{"formula": "monoclinic HfO2(001) on amorphous SiO2", "case": "O atom (bonded to 1 Si at 1.58 Å and 1 Hf at 2.03 Å with an angle of 114°; 3.2 Å from the defect's centre; 0.3 Å into the amorphous SiO2 from the interface) at an O vacancy with 2 Al in place of 2 Hf beside it (charge 0; 1.3 Å into the monoclinic HfO2 from the interface) in a stack", "xc": "HSE06 ΔSCF", "remark": "atoms' shifts narrowly missed their lab check; one small model of the interface", "core-level O 1s binding-energy shift (relative to the same atom without the defect) [eV]": -0.68}
{"formula": "vapor-phase ligand metathesis of Mo(CH₂CHCH₂)₄ with AlCl₃ giving Mo(CH₂CHCH₂)₃Cl and Al(CH₂CHCH₂)Cl₂", "xc": "PW6B95-D3(BJ) on a saddle from the learned potential OrbMol-v2", "remark": "not checked against measurements; DFT didn't confirm this saddle", "transition-state electronic energy relative to the separated reactants (singlet path, step 1 of 2) [kJ/mol]": -15.7}
{"formula": "MnH(CO)₄ → Mn(CO)₄ + H (gas phase)", "xc": "CCSD(T)//ωB97X-D3(BJ)", "remark": "not checked against measurements; some of this molecule's thresholds have a large triples correction; a ground state's spin is unsure", "bond dissociation energy at 0 K [eV]": 2.99}
{"formula": "amorphous InGaZnO₄ slab bearing 6.9 OH per square nanometer of surface", "case": "band of the Ga-O stretch of OH bonded to Ga (mixed with the motion of the slab's own bonds; the higher in wavenumber of 2 such; one mode per cell) at the reacting site after the step O-H* + AlMe3 → O-AlMe2* + CH4, 1.2 nm² cell", "xc": "rev-vdW-DF2", "remark": "such values missed their lab check in r2SCAN+rVV10; one small patch, and a learned potential made the glass; the product may have lower forms", "harmonic wavenumber [cm-1]": 641}
{"formula": "aqueous conversion of [Bi(C4H5O6)(H2O)7]²⁺ (square antiprismatic, singlet, ligand bound by 1 carboxyl O, protonated at alcohol O ×2 and carboxyl O) to [Bi(C4H5O6)(H2O)6]²⁺ (pentagonal bipyramidal, singlet, ligand bound by 1 carboxyl O, protonated at alcohol O ×2 and carboxyl O)", "case": "balanced by liquid water; ligand, in any protonation state: L-tartrate", "xc": "r2SCAN-D4/SMD//B3LYP-D4 with no outer waters", "remark": "not checked against measurements", "standard Gibbs energy change at 25 °C [kJ/mol]": 23.0}
{"formula": "gas-phase reaction Al(C₂H₅)₂(OH) + H₂O → Al(C₂H₅)(OH)₂ + C₂H₆", "xc": "PBE0-D3(BJ)//ωB97X-D3(BJ)", "remark": "the same calculation in ωB97M-V missed its lab check on activation energies", "activation enthalpy at 298 K (from separated reactants, singlet path) [kJ/mol]": -20.5}
{"formula": "Ge(110), with one H on each top Ge atom", "case": "etch step (*Ge)(*GeH)2Ge• + CF4(g) → (*Ge)(*GeH)2GeF + CF3(g) (the dangling bond taking F from CF4), 1.36 nm² cell", "xc": "RPBE//r2SCAN+rVV10", "remark": "r2SCAN+rVV10 missed its lab check on barriers; semilocal DFT tends to lower or remove radicals' barriers", "activation barrier (from the adsorbed state) [eV]": 1.39, "transition-state energy (relative to the separated reactants) [eV]": 1.43, "reverse barrier (from the adsorbed products) [eV]": 0.67, "overall barrier (largest rise from any state to a later one, desorption included) [eV]": 1.43}
{"formula": "W", "sg": "Im-3m", "case": "Mg on W's site at the 1/2⟨111⟩ 71° mixed dislocation, Burgers vector 1/2⟨111⟩, line along ⟨111⟩, glide plane (110), one defect per 8.2 Å of line", "xc": "RPBE on PBEsol geometries", "remark": "the same calculation in r2SCAN missed its lab check", "binding energy to the dislocation (positive if they attract) [eV]": 0.62}
{"formula": "rutile (O₂Ti)", "case": "titanium-site manganese (MnTi), charge +1, spin 2, about C1 symmetry, nucleus: O with 1 Mn at 1.89 Å and 2 Ti at 1.92 to 2.05 Å, 1.89 Å from the atom with the most spin, mean of 4 alike", "xc": "PBEsol on HSE06 geometries", "remark": "a lower, rearranged state exists", "isotropic ¹⁷O hyperfine coupling a [MHz]": -0.26, "axial ¹⁷O hyperfine coupling b (A∥ = a + 2b) [MHz]": 2.82, "quadrupole coupling eQVzz/h of ¹⁷O [MHz]": -2.94, "net spin on the atom (in its Voronoi cell) [electrons]": 0.086}
{"formula": "O-adsorbed NiSi(010) (10.6 atoms/nm² on the bare surface, Pnma setting with b shortest)", "case": "1.13 nm² cell", "xc": "r2SCAN+rVV10", "remark": "a rebuilt layer, which a real surface needn't reach; from a provisional projection; the starting surface has a lower form", "mean ICOHP of the intact back bonds to Ni before the modification (surface Si bonded to 3 O of the added atoms) [eV]": -1.89, "mean ICOHP of the intact back bonds to Ni after the modification (surface Si bonded to 3 O of the added atoms) [eV]": -1.87}
{"formula": "NTi₂", "sg": "P4₂/mnm", "case": "vacancy-mediated zirconium diffusion, on Ti's site, paired with a vacancy of Ti", "xc": "RPBE on r2SCAN geometries", "remark": "not checked against measurements", "solute-vacancy binding energy (positive if they attract) [eV]": 0.16}
{"formula": "(2×1) Si(100) with Cl on every dimer atom, one each", "case": "etch step (*Si)2(*SiCl)GeCl + Cl(g) → (*Si)(*SiCl)GeCl2 + *Si• (Cl• breaking the Ge-Si back bond, from the Ge side; Ge in place of the reacting Si atom), 1.18 nm² cell", "xc": "r2SCAN+rVV10", "remark": "not checked against measurements; without the halogen atom's spin-orbit coupling", "adsorption energy before reaction (negative if bound) [eV]": -0.33, "reaction energy (from the separated reactants to the product) [eV]": -1.19}